According to r2SCAN shifted to the HSE06 gap, YCmZr2O7 (No. 74) has a direct absorption edge (α = 1 μm⁻¹) of 4.77 eV, a calculated offset of the absorption onset above the band gap of 0.69 eV, a direct absorption edge (α = 10 μm⁻¹) of 6.10 eV, a direct optical absorption coefficient α at λ = 589 nm of 0.00 per μm and an ideal solar cell efficiency for a 0.5 μm thick absorber with direct absorption only of 0.0 %.
According to r2SCAN+rVV10 shifted to the HSE06 gap, BaSrMgSe3 (No. 62) has a direct absorption edge (α = 1 μm⁻¹) of 3.46 eV, a calculated offset of the absorption onset above the band gap of 0.43 eV, a direct absorption edge (α = 10 μm⁻¹) of 3.92 eV, a direct optical absorption coefficient α at λ = 589 nm of 0.00 per μm and an ideal solar cell efficiency for a 0.5 μm thick absorber with direct absorption only of 1.4 %.
At the r2SCAN+rVV10 shifted to the HSE06 gap level, KNa2In3Cl6 (C2/m) shows a direct absorption edge (α = 1 μm⁻¹) of 3.53 eV, a calculated offset of the absorption onset above the band gap of 0.14 eV, a direct absorption edge (α = 10 μm⁻¹) of 3.80 eV, a direct optical absorption coefficient α at λ = 589 nm of 0.00 per μm and an ideal solar cell efficiency for a 0.5 μm thick absorber with direct absorption only of 1.0 %.
At the r2SCAN+rVV10 shifted to the HSE06 gap level, AgPb4O4Cl (P4/n) shows a direct absorption edge (α = 1 μm⁻¹) of 3.45 eV, a calculated offset of the absorption onset above the band gap of 0.43 eV, a direct absorption edge (α = 10 μm⁻¹) of 3.66 eV, a direct optical absorption coefficient α at λ = 589 nm of 0.00 per μm and an ideal solar cell efficiency for a 0.5 μm thick absorber with direct absorption only of 1.3 %.
According to r2SCAN+U shifted to the HSE06 gap, NiCr3(OH)6Cl2 (No. 166) has a direct absorption edge (α = 1 μm⁻¹) of 3.80 eV, a calculated offset of the absorption onset above the band gap of 0.09 eV, a direct absorption edge (α = 10 μm⁻¹) of 4.68 eV, a direct optical absorption coefficient α at λ = 589 nm of 0.00 per μm and an ideal solar cell efficiency for a 0.5 μm thick absorber with direct absorption only of 0.2 %.
According to r2SCAN+rVV10 shifted to the HSE06 gap, GaGeBr5 (No. 9) has a direct absorption edge (α = 1 μm⁻¹) of 3.29 eV, a calculated offset of the absorption onset above the band gap of 0.10 eV, a direct absorption edge (α = 10 μm⁻¹) of 3.71 eV, a direct optical absorption coefficient α at λ = 589 nm of 0.00 per μm and an ideal solar cell efficiency for a 0.5 μm thick absorber with direct absorption only of 2.2 %.
At the r2SCAN shifted to the HSE06 gap with spin–orbit coupling level, ordered Cs0.25Rb0.75I (No. 65) shows a direct absorption edge (α = 1 μm⁻¹) of 4.63 eV, a calculated offset of the absorption onset above the band gap of 0.03 eV, a direct absorption edge (α = 10 μm⁻¹) of 5.40 eV, a direct optical absorption coefficient α at λ = 589 nm of 0.00 per μm and an ideal solar cell efficiency for a 0.5 μm thick absorber with direct absorption only of 0.0 %.
At the r2SCAN+U+rVV10 shifted to the HSE06 gap level, C14H18Co2N2O14 (P-1) shows a direct absorption edge (α = 1 μm⁻¹) of 3.89 eV, a calculated offset of the absorption onset above the band gap of 0.01 eV, a direct absorption edge (α = 10 μm⁻¹) of 4.16 eV, a direct optical absorption coefficient α at λ = 589 nm of 0.00 per μm and an ideal solar cell efficiency for a 0.5 μm thick absorber with direct absorption only of 0.1 %.
At the r2SCAN+U shifted to the HSE06 gap level, RbCe(SO4)2·H2O (P21/c) shows a direct absorption edge (α = 1 μm⁻¹) of 7.06 eV, a calculated offset of the absorption onset above the band gap of 2.26 eV, a direct absorption edge (α = 10 μm⁻¹) of 8.06 eV, a direct optical absorption coefficient α at λ = 589 nm of 0.00 per μm and an ideal solar cell efficiency for a 0.5 μm thick absorber with direct absorption only of 0.0 %.
At the r2SCAN shifted to the HSE06 gap level, Zn2P2O7 (No. 2) shows a direct absorption edge (α = 1 μm⁻¹) of 6.92 eV, a calculated offset of the absorption onset above the band gap of 0.89 eV, a direct absorption edge (α = 10 μm⁻¹) of 7.98 eV, a direct optical absorption coefficient α at λ = 589 nm of 0.00 per μm and an ideal solar cell efficiency for a 0.5 μm thick absorber with direct absorption only of 0.0 %.
At the r2SCAN+U shifted to the HSE06 gap level, MnCr2O4 (No. 62) shows a direct absorption edge (α = 1 μm⁻¹) of 4.54 eV, a calculated offset of the absorption onset above the band gap of 0.14 eV, a direct absorption edge (α = 10 μm⁻¹) of 4.81 eV, a direct optical absorption coefficient α at λ = 589 nm of 0.00 per μm and an ideal solar cell efficiency for a 0.5 μm thick absorber with direct absorption only of 0.0 %.
According to r2SCAN shifted to the HSE06 gap with spin–orbit coupling, PbBi6O4(PO4)4 (P-1) has a direct absorption edge (α = 1 μm⁻¹) of 4.29 eV, a calculated offset of the absorption onset above the band gap of 0.13 eV, a direct absorption edge (α = 10 μm⁻¹) of 4.60 eV, a direct optical absorption coefficient α at λ = 589 nm of 0.00 per μm and an ideal solar cell efficiency for a 0.5 μm thick absorber with direct absorption only of 0.0 %.
According to r2SCAN+rVV10 shifted to the HSE06 gap, TlAg2ICl2 (No. 11) has a direct absorption edge (α = 1 μm⁻¹) of 3.44 eV, a calculated offset of the absorption onset above the band gap of 0.17 eV, a direct absorption edge (α = 10 μm⁻¹) of 3.78 eV, a direct optical absorption coefficient α at λ = 589 nm of 0.00 per μm and an ideal solar cell efficiency for a 0.5 μm thick absorber with direct absorption only of 1.7 %.
At the r2SCAN shifted to the HSE06 gap level, Cs2HgPdF6 (No. 139) shows a direct absorption edge (α = 1 μm⁻¹) of 3.16 eV, a calculated offset of the absorption onset above the band gap of 0.21 eV, a direct absorption edge (α = 10 μm⁻¹) of 3.25 eV, a direct optical absorption coefficient α at λ = 589 nm of 0.00 per μm and an ideal solar cell efficiency for a 0.5 μm thick absorber with direct absorption only of 2.8 %.
At the r2SCAN+U shifted to the HSE06 gap level, Cs2Cu3NiF10 (No. 2) shows a direct absorption edge (α = 1 μm⁻¹) of 4.38 eV, a calculated offset of the absorption onset above the band gap of 0.12 eV, a direct absorption edge (α = 10 μm⁻¹) of 4.57 eV, a direct optical absorption coefficient α at λ = 589 nm of 0.00 per μm and an ideal solar cell efficiency for a 0.5 μm thick absorber with direct absorption only of 0.0 %.
At the r2SCAN shifted to the HSE06 gap level, Na2SrGeS4 (R3c) shows a direct absorption edge (α = 1 μm⁻¹) of 3.95 eV, a calculated offset of the absorption onset above the band gap of 0.13 eV, a direct absorption edge (α = 10 μm⁻¹) of 4.31 eV, a direct optical absorption coefficient α at λ = 589 nm of 0.00 per μm and an ideal solar cell efficiency for a 0.5 μm thick absorber with direct absorption only of 0.1 %.
According to r2SCAN+rVV10 shifted to the HSE06 gap, beta-KrF2 has a direct absorption edge (α = 1 μm⁻¹) of 5.25 eV, a calculated offset of the absorption onset above the band gap of 0.48 eV, a direct absorption edge (α = 10 μm⁻¹) of 6.08 eV, a direct optical absorption coefficient α at λ = 589 nm of 0.00 per μm and an ideal solar cell efficiency for a 0.5 μm thick absorber with direct absorption only of 0.0 %.
At the r2SCAN shifted to the HSE06 gap level, ordered Sr0.75Ca0.25O (No. 65) shows a direct absorption edge (α = 1 μm⁻¹) of 4.92 eV, a calculated offset of the absorption onset above the band gap of 0.11 eV, a direct absorption edge (α = 10 μm⁻¹) of 5.32 eV, a direct optical absorption coefficient α at λ = 589 nm of 0.00 per μm and an ideal solar cell efficiency for a 0.5 μm thick absorber with direct absorption only of 0.0 %.
According to r2SCAN shifted to the HSE06 gap, BaSr2O3 (Immm) has a direct absorption edge (α = 1 μm⁻¹) of 4.28 eV, a calculated offset of the absorption onset above the band gap of 0.36 eV, a direct absorption edge (α = 10 μm⁻¹) of 5.14 eV, a direct optical absorption coefficient α at λ = 589 nm of 0.00 per μm and an ideal solar cell efficiency for a 0.5 μm thick absorber with direct absorption only of 0.0 %.
At the r2SCAN shifted to the HSE06 gap level, SrSeO4 (No. 141) shows a direct absorption edge (α = 1 μm⁻¹) of 6.46 eV, a calculated offset of the absorption onset above the band gap of 0.60 eV, a direct absorption edge (α = 10 μm⁻¹) of 7.08 eV, a direct optical absorption coefficient α at λ = 589 nm of 0.00 per μm and an ideal solar cell efficiency for a 0.5 μm thick absorber with direct absorption only of 0.0 %.
According to r2SCAN shifted to the HSE06 gap, Cs2HgB9Se9 (No. 2) has a direct absorption edge (α = 1 μm⁻¹) of 3.15 eV, a calculated offset of the absorption onset above the band gap of 0.29 eV, a direct absorption edge (α = 10 μm⁻¹) of 3.43 eV, a direct optical absorption coefficient α at λ = 589 nm of 0.00 per μm and an ideal solar cell efficiency for a 0.5 μm thick absorber with direct absorption only of 3.1 %.
According to r2SCAN+U shifted to the HSE06 gap, Li4V(BO3)2 (No. 58) has a direct absorption edge (α = 1 μm⁻¹) of 4.46 eV, a calculated offset of the absorption onset above the band gap of 0.38 eV, a direct absorption edge (α = 10 μm⁻¹) of 7.42 eV, a direct optical absorption coefficient α at λ = 589 nm of 0.00 per μm and an ideal solar cell efficiency for a 0.5 μm thick absorber with direct absorption only of 0.0 %.
At the r2SCAN shifted to the HSE06 gap level, K3HF2 (Immm) shows a direct absorption edge (α = 1 μm⁻¹) of 5.95 eV, a calculated offset of the absorption onset above the band gap of 0.58 eV, a direct absorption edge (α = 10 μm⁻¹) of 6.10 eV, a direct optical absorption coefficient α at λ = 589 nm of 0.00 per μm and an ideal solar cell efficiency for a 0.5 μm thick absorber with direct absorption only of 0.0 %.
At the r2SCAN+rVV10 shifted to the HSE06 gap level, C3H6P2O3 (Pmn21) shows a direct absorption edge (α = 1 μm⁻¹) of 6.17 eV, a calculated offset of the absorption onset above the band gap of 0.09 eV, a direct absorption edge (α = 10 μm⁻¹) of 6.32 eV, a direct optical absorption coefficient α at λ = 589 nm of 0.00 per μm and an ideal solar cell efficiency for a 0.5 μm thick absorber with direct absorption only of 0.0 %.
At the r2SCAN+rVV10 shifted to the HSE06 gap level, CsEuI3 (No. 127) shows a direct absorption edge (α = 1 μm⁻¹) of 3.58 eV, a calculated offset of the absorption onset above the band gap of 0.08 eV, a direct absorption edge (α = 10 μm⁻¹) of 4.21 eV, a direct optical absorption coefficient α at λ = 589 nm of 0.00 per μm and an ideal solar cell efficiency for a 0.5 μm thick absorber with direct absorption only of 1.0 %.
At the r2SCAN+U shifted to the HSE06 gap level, Rb2NiPd2O6 (No. 12) shows a direct absorption edge (α = 1 μm⁻¹) of 2.80 eV, a calculated offset of the absorption onset above the band gap of 0.04 eV, a direct absorption edge (α = 10 μm⁻¹) of 3.31 eV, a direct optical absorption coefficient α at λ = 589 nm of 0.00 per μm and an ideal solar cell efficiency for a 0.5 μm thick absorber with direct absorption only of 6.7 %.
According to r2SCAN shifted to the HSE06 gap, Ba5SrO6 (No. 12) has a direct absorption edge (α = 1 μm⁻¹) of 3.67 eV, a calculated offset of the absorption onset above the band gap of 0.19 eV, a direct absorption edge (α = 10 μm⁻¹) of 4.91 eV, a direct optical absorption coefficient α at λ = 589 nm of 0.00 per μm and an ideal solar cell efficiency for a 0.5 μm thick absorber with direct absorption only of 0.6 %.
According to r2SCAN+U shifted to the HSE06 gap, Ca3Fe2(SeO3)6 (R-3c) has a direct absorption edge (α = 1 μm⁻¹) of 3.40 eV, a calculated offset of the absorption onset above the band gap of 0.00 eV, a direct absorption edge (α = 10 μm⁻¹) of 4.28 eV, a direct optical absorption coefficient α at λ = 589 nm of 0.00 per μm and an ideal solar cell efficiency for a 0.5 μm thick absorber with direct absorption only of 1.6 %.
At the r2SCAN shifted to the HSE06 gap level, BaTiTeO6 (No. 149) shows a direct absorption edge (α = 1 μm⁻¹) of 4.83 eV, a calculated offset of the absorption onset above the band gap of 0.67 eV, a direct absorption edge (α = 10 μm⁻¹) of 5.18 eV, a direct optical absorption coefficient α at λ = 589 nm of 0.00 per μm and an ideal solar cell efficiency for a 0.5 μm thick absorber with direct absorption only of 0.0 %.
According to r2SCAN shifted to the HSE06 gap with spin–orbit coupling, LiBiB2O5 (No. 15) has a direct absorption edge (α = 1 μm⁻¹) of 4.66 eV, a calculated offset of the absorption onset above the band gap of 0.28 eV, a direct absorption edge (α = 10 μm⁻¹) of 4.88 eV, a direct optical absorption coefficient α at λ = 589 nm of 0.00 per μm and an ideal solar cell efficiency for a 0.5 μm thick absorber with direct absorption only of 0.0 %.
According to r2SCAN+rVV10 shifted to the HSE06 gap, C6H5O7PSSn2 (No. 2) has a direct absorption edge (α = 1 μm⁻¹) of 4.28 eV, a calculated offset of the absorption onset above the band gap of 0.10 eV, a direct absorption edge (α = 10 μm⁻¹) of 4.89 eV, a direct optical absorption coefficient α at λ = 589 nm of 0.00 per μm and an ideal solar cell efficiency for a 0.5 μm thick absorber with direct absorption only of 0.0 %.
At the r2SCAN+rVV10 shifted to the HSE06 gap level, C16H16Br2O4S2 (No. 15) shows a direct absorption edge (α = 1 μm⁻¹) of 4.66 eV, a calculated offset of the absorption onset above the band gap of 0.02 eV, a direct absorption edge (α = 10 μm⁻¹) of 4.69 eV, a direct optical absorption coefficient α at λ = 589 nm of 0.00 per μm and an ideal solar cell efficiency for a 0.5 μm thick absorber with direct absorption only of 0.0 %.